Computed values

[DFT (LDA)] CsPbClBr2 in P4/mmm, -4.5% axial strain in the [100] direction: hole effective mass (harmonic mean over directions) = 0.091 m₀, E(ε) − E(0) = 18.55 meV atom⁻¹, uniaxial tensile stress (negative in compression) = -3.791 GPa
[DFT-PBEsol] Sc3In2N5 (scandium indium nitride) in R-3m: hole effective mass (harmonic mean over directions) = 0.399 m₀
[SCAN] YIn2AlO6 (yttrium indium aluminum oxide) in R3, -0.8% axial strain in the [0001] direction: hole effective mass (harmonic mean over directions) = 1.966 m₀, E(ε) − E(0) = 0.577 meV atom⁻¹, uniaxial tensile stress (negative in compression) = -1.611 GPa
[rSCAN] beta-Si3N4 in P63/m: hole effective mass (harmonic mean over directions) = 1.018 m₀
[DFT (LDA)] Al2PAs in P3m1, +3% uniaxial strain along [0001]: hole effective mass (harmonic mean over directions) = 0.334 m₀, E(ε) − E(0) = 8.244 meV atom⁻¹, uniaxial tensile stress (negative in compression) = 4.175 GPa
[DFT-r2SCAN] HfZr3S8 (hafnium zirconium sulfide) in P-4m2: hole effective mass (harmonic mean over directions) = 0.426 m₀
[RPBE+D3] Ga3AlS6 in Cm (remark: doubtful): hole effective mass (harmonic mean over directions) = 0.902 m₀
[DFT-PBEsol] ScAlGa2O6 (scandium aluminum gallium oxide) in Cm (remark: doubtful): hole effective mass (harmonic mean over directions) = 2.265 m₀
[DFT (LDA)] smithsonite (ZnCO3) in R-3c: hole effective mass (harmonic mean over directions) = 1.696 m₀
[DFT-PBEsol] NaCu3O2 (sodium copper oxide) in R-3m: hole effective mass (harmonic mean over directions) = 0.769 m₀, Hill-averaged shear modulus GH = 6.62 GPa, VRH Young's modulus = 19.28 GPa, elastic stiffness coefficient c11 = 96.52 GPa, elastic stiffness coefficient c12 = 87.09 GPa
[DFT-PBEsol] WMoS4 (tungsten molybdenum sulfide), free-standing 2D crystal, uniaxial Δa/a0 = -0.75%, with a the shortest lattice vector: hole effective mass (harmonic mean over directions) = 0.495 m₀, E(ε) − E(0) = 0.822 meV atom⁻¹, uniaxial stress as force per unit width (positive for tension) = -1.091 N/m
[rev-vdW-DF2] Al2B2N3P in Pmm2: hole effective mass (harmonic mean over directions) = 1.048 m₀
[DFT-r2SCAN] LaYIn2O6 (lanthanum yttrium indium oxide) in P4/mmm (remark: doubtful): hole effective mass (harmonic mean over directions) = 0.652 m₀
[GLLB-SC] Cd2ZnSe3 in I-4m2, -3% biaxial strain in the (001) plane: hole effective mass (harmonic mean over directions) = 0.233 m₀
[optB88-vdW] Mg2PbSe2S in Cmc2_1: hole effective mass (harmonic mean over directions) = 1.118 m₀
[DFT-r2SCAN] Sr2HfTiO6 in C2/m, on the lattice of Sr2HfSnO6 (remark: doubtful): hole effective mass (harmonic mean over directions) = 1.708 m₀
[DFT (LDA)] W3MoO12 (tungsten molybdenum oxide) in I4mm, +1% axial strain in the [110] direction (remark: doubtful): hole effective mass (harmonic mean over directions) = 1.658 m₀
[AM05] NbSI2, free-standing 2D crystal (remark: doubtful): hole effective mass (harmonic mean over directions) = 4.502 m₀
[DFT (LDA)] LiNa5S6 (lithium sodium sulfide) in Amm2: hole effective mass (harmonic mean over directions) = 0.869 m₀
[LAK] In3GaTeSe3 in P3m1: hole effective mass (harmonic mean over directions) = 0.405 m₀
[SCAN] YSbO4 in I4_1/amd: hole effective mass (harmonic mean over directions) = 1.803 m₀
[DFT-r2SCAN] K6ZnSe4 in P63mc, +1.5% biaxial strain in the (0001) plane, other dimensions held: hole effective mass (harmonic mean over directions) = 1.123 m₀, E(ε) − E(0) = 2.204 meV atom⁻¹, mean in-plane stress σ∥ (positive = tensile) = 0.771 GPa
[DFT-PBEsol] double perovskite Cs2AgInF6 in Fm-3m, +3% uniaxial strain along [001] (remark: doubtful): hole effective mass (harmonic mean over directions) = 1.777 m₀
[DFT-PBE] CdZnSiTe4 in Ama2 (remark: doubtful): hole effective mass (harmonic mean over directions) = 0.292 m₀
[BLYP] HfTiO4 (hafnium titanate) in P-4m2 (remark: doubtful): hole effective mass (harmonic mean over directions) = 1.162 m₀
[DFT-PBE] GeBi2Te4, free-standing 2D crystal: hole effective mass (harmonic mean over directions) = 0.509 m₀
[MS2] KLiNb2O6 (potassium lithium niobium oxide) in R32: hole effective mass (harmonic mean over directions) = 1.947 m₀
[PW91] BaZnOSe in Pm, (001) plane strained biaxially by +3%, remaining dimensions unchanged (remark: doubtful): hole effective mass (harmonic mean over directions) = 0.756 m₀
[WC] WMoTe4 (tungsten molybdenum telluride) in P-6m2, (0001) plane strained biaxially by +4.5%, remaining dimensions unchanged: hole effective mass (harmonic mean over directions) = 1.063 m₀
[PBEsol+D3(BJ)] B1 silver chloride, biaxially strained by +1% in the (001) plane: hole effective mass (harmonic mean over directions) = 0.625 m₀, E(ε) − E(0) = 1.293 meV atom⁻¹, mean in-plane stress σ∥ (positive = tensile) = 1.001 GPa
[PBEsol+D3] CdZnS2 (cadmium zinc sulfide) in P3m1, biaxially strained by +4.5% in the (11-20) plane: hole effective mass (harmonic mean over directions) = 0.382 m₀
[DFT-r2SCAN] MgGe2ZrO5 in P3m1, biaxially strained by +1.5% in the (0001) plane: hole effective mass (harmonic mean over directions) = 4.016 m₀